metal-insulator-metal stack (amorphous Ta2O5, TiN(001) electrodes), Ta atom (bonded to 6 O at 1.81 to 2.24 Å; 3.1 Å into the amorphous Ta2O5 from the electrode's outer plane) in a stack
functional: r²SCAN
remark: one small model of the interface
ground-state atoms-in-molecules (AIM) charge on Ta: 3.00 e
number of electrons gained by the core-ionized atom in bands within ~1 eV of EF: 0.77

B3 AlP, gold in an interstitial position, chemical potentials referenced to the elemental phases
functional: HSE06
remark: a lower state may be missing; not checked against measurements
formation energy for EF in the middle of the band gap: 2.30 eV
preferred defect charge q with the electron chemical potential at mid-gap: 1 e
formation energy at the VBM for charge state +1: 1.16 eV
formation energy at the VBM for charge state 0: 3.23 eV
formation energy at the VBM for charge state -1: 5.39 eV

amorphous gallium-zinc oxide (1:5 Ga:Zn), O atom (neighbours Ga at 1.81 Å (which has 4 O), Zn at 1.87 Å (4 O), Zn at 1.91 Å (4 O); 3.98 Å from the defect) at an O vacancy holding one H (charge +1; as H on metal; the missing O was bonded to 4 Zn; nearest metals Zn at 1.6 Å, Zn at 2.0 Å, Zn at 2.1 Å, Zn at 2.9 Å and Zn at 3.5 Å)
functional: HSE06 on r2SCAN geometries
remark: such values missed their lab check; a learned potential made the glass
electric quadrupole coupling constant C_Q of the O-17 nucleus: 4.08 MHz
ηQ: 0.25

an interstitial H2 molecule in amorphous In-Ga-Zn oxide (In:Ga:Zn = 4:2:3), mean over sites beside voids
functional: DD-PBE0
remark: a learned potential made the glass; not checked against measurements
lowest activation barrier ΔE‡ for single-step H2 migration (charge 0): 1.32 eV

zircon-type HfSiO4, complex formed by fluorine replacing oxygen and aluminum replacing silicon, charge +1, spin 1/2, about C1 symmetry, nucleus: O with 1 Si at 1.63 Å and 2 Hf at 2.13 to 2.27 Å, 2.77 Å from the atom with the most spin
functional: HSE06
¹⁷O Fermi contact term: -3.92 MHz
electron–nuclear dipolar coupling constant T for ¹⁷O (A∥ = A_iso + 2T): -4.84 MHz
electric quadrupole interaction constant eQV_zz/h of O-17: -2.59 MHz
quadrupolar asymmetry parameter ηQ: 0.80
Voronoi spin population of the atom: 0.025 electrons
integrated s spin density inside the atomic PAW sphere: 0.001 electrons

wet-etch step in which aqueous F⁻ breaks the Zr-O bond of the ZrO2 cluster model Zr(OH)3-OZr(OH)3, pathway with the entering group first bound to the metal, at 1 M etchant with 6 more explicit waters
functional: ωB97M-V/C-PCM//B3LYP-D4
remark: this method missed its lab check; includes the metal's uptake of water; the metal may hold too few waters; forms with a further bridge, which can be much lower, were left out
Gibbs energy change ΔG for forming the prereaction complex from the separated reactants at 25 °C: -138.3 kJ mol⁻¹
Gibbs free energy of the first transition state (Zr-F bond formation) relative to the separated reactants at 25 °C: -108.2 kJ mol⁻¹
G_rel of the intermediate after coordination of a new non-water ligand to the metal and before bond cleavage (25 °C, reference: separated reactants): -182.0 kJ mol⁻¹
ΔG‡(TS2) with respect to the separated reactants for Zr–O bond scission at 25 °C: -128.7 kJ mol⁻¹
ΔGPC relative to isolated reactants (T = 25 °C): -171.9 kJ mol⁻¹

H_i in a-In-Sn-Zn-O (In:Sn:Zn = 1:1:1), number of atoms: 150, sample index: 3
functional: DD-PBE0 + transition-state theory with r2SCAN prefactors
remark: a learned potential made the glass; the activation energy is too high, to judge by measurements on In-Ga-Zn oxides
log10 of the defect diffusion coefficient in cm²/s for charge state +1 at 100 °C: -16.6
log10 of the defect diffusion coefficient in cm²/s for charge state +1 at 200 °C: -13.8
log10 of the defect diffusion coefficient in cm²/s for charge state +1 at 300 °C: -11.9
log10 of the defect diffusion coefficient in cm²/s for charge state +1 at 400 °C: -10.6

rhombohedral LaAlO3, copper replacing aluminum, N↑ − N↓ equivalent to 0 μB at q = +2 and 1 μB at q = +1
functional: HISS
remark: the spin is unsure; this method missed its lab check
transition level ε(+/2+) measured from the VBM: 0.33 eV
transition level ε(+/2+) measured down from the CBM: 5.83 eV

bare NiSi(010), in the setting Pnma, whose b is the shortest axis, recoil ejection of Ni from the surface, kick along the outward normal to the Ni atom, which has 3 Ni-Ni and 4 Ni-Si bonds to the surface and lies 0.03 Å below the highest atom, 1.13 nm² cell at 0 K, one trajectory after a recoil of 7.637 eV
functional: r2SCAN molecular dynamics
force on nickel directed back towards the surface at 10.31 fs: 2.26 eV/Å
force on nickel directed back towards the surface at 22.11 fs: 2.77 eV/Å
force on nickel directed back towards the surface at 35.45 fs: 2.08 eV/Å
force on nickel directed back towards the surface at 47.94 fs: 1.98 eV/Å
force on nickel directed back towards the surface at 65.15 fs: 1.85 eV/Å
force on nickel directed back towards the surface at 86.06 fs: 1.52 eV/Å

antipolar orthorhombic (Pbca) ZrO2 with Sr on 6.25% of the cation sites and Mo on 6.25% of the cation sites, stress-free, one quasi-random Zr28Sr2Mo2O64 cell
functional: r2SCAN+rVV10
remark: not checked against measurements
energy relative to the polar orthorhombic Pca2_1 phase: -9.4 meV per formula unit

cleavage of one H atom from adsorbed CHCCC to form CCCC* and H* on the Sc/Si termination of ScSi(010) (axes chosen so that c < a < b)
functional: rev-vdW-DF2
remark: this method missed its lab check
ETS − EIS, with the adsorbed reactant as initial state: 1.19 eV

non-crystalline HfO2 carrying 6.7 OH per nm² of surface, Cl atom (in Cl4Ta; bonded to Ta; one of 2 alike) of the adsorbed product of the step O-H* + TaCl5 → O-TaCl4* + HCl, coverage 0.84 × 10¹⁴ cm⁻²
functional: r2SCAN ΔSCF on r2SCAN+rVV10 geometries
remark: not checked against measurements; one small patch, and a learned potential made the glass; the product may have lower forms
Cl 2p3/2 BE shift from the 5-atom average of Cl bonded to Ta in gas-phase TaCl5: -2.51 eV
Cl 2p3/2 CLS, initial-state component, relative to Cl bonded to Ta in TaCl5(g), 5-atom mean: -1.64 eV
final-state part of the Cl 2p3/2 XPS binding-energy shift relative to Cl bonded to Ta in isolated TaCl5, mean over 5 such atoms: -0.87 eV

the fcc Rh(111) / about 10 Å of melt-quenched Ta2N / fcc Rh(111) junction, the lowest in energy of 3 small samples, listed from the bottom up, close-packed rows parallel, the two leads aligned
functional: PBEsol + Landauer transport
remark: the same calculation in r2SCAN missed its lab check on sharp joins of pure metals; a learned potential made the glass; the film has at least partly crystallized
specific resistance: 2.82 fΩ m²
⟨R⟩, average electron reflection probability: 86.1 %
area-normalised Landauer conductance, G/A: 0.3053 ×10¹⁵ S/m²

ScF3(100) at its fivefold site, reaction Sc* + 3 F* + 3 NH3(g) → Sc vacancy + Sc(NH2)3(g) + 3 HF(g) at a top Sc atom (originally bonded to 5 F), 1.62 nm² cell
functional: HSE06-D3(BJ)//r2SCAN+rVV10
remark: r2SCAN+rVV10 missed its lab check on which materials etch; includes a rearrangement of the surface; the vacancy's form may be peculiar to r2SCAN+rVV10
ΔE_rxn per atom removed (overall reaction): 9.80 eV

gaseous V(NtBu)F3, name: (tert-butylimido)trifluorovanadium
functional: G0W0@ωB97X-D3(BJ)//ωB97X-D3(BJ)
remark: not checked against measurements
IE of occupied level 1, numbered from the top with degenerate levels merged: 11.0 eV
IE of occupied level 2, numbered from the top with degenerate levels merged: 13.1 eV
IE of occupied level 3, numbered from the top with degenerate levels merged: 13.5 eV
IE of occupied level 4, numbered from the top with degenerate levels merged: 13.9 eV
IE of occupied level 5, numbered from the top with degenerate levels merged: 14.2 eV
IE of occupied level 6, numbered from the top with degenerate levels merged: 14.5 eV

a-InGaZnO4, one Ar atom, lowest-energy solute site in one amorphous cell, centred 2.1 Å from the nearest atom of the solute-free host, minimum solute–host separation r(Ar–O) = 2.70 Å
functional: r2SCAN on r2SCAN+rVV10 geometries
remark: not checked against measurements; a learned potential made the glass; bonds of the glass change
E(host + dissolved gas) − E(host) − E(free gas): 1.94 eV